Calculated properties

- bare Ni(111), ordered monolayer of the thiol C10H5F17S (R-SH → RS* + ½ H2, R = 1H,1H,2H,2H-perfluorodecyl), 2.75 molecules per nm², 1 per cell: r²SCAN+rVV10 on rev-vdW-DF2 geometries (remark: not checked against measurements) SAM formation energy per molecule vs the unfunctionalized surface and gas-phase precursor (negative if exothermic) -2.56 eV, φ (uncoated substrate) 5.01 eV
- SiH3Cl* → SiH2Cl* + H* on Cl-precovered, Si-terminated Mo3Si(110) (8.9 Cl/nm²), lateral cell area: 1.35 nm²: RPBE//rev-vdW-DF2 (remark: the saddle has no imaginary mode on a rigid slab; the layer rearranges into a higher form than its reference, and a lower one may exist; DFT didn't follow the whole path; it binds differently on the clean surface) coverage-induced shift of the transition-state energy from its clean-surface value, both relative to the gas phase 2.88 eV